Within GW (G0W0 from r2SCAN), SrMgNiH₄ (P2₁3, No. 198) is found to have a calculated energy gap of 2.98 eV.
Within HSE06, CaPtSbO6 (P-31c) is found to have a calculated energy gap of 0.50 eV.
Within GW (G0W0 from r2SCAN), V2Fe3Ge2 (R3m) is found to have a calculated energy gap of 0.38 eV.
FeMo2O8(O2) (P-1) was studied in HSE06, where its calculated energy gap equals 2.61 eV.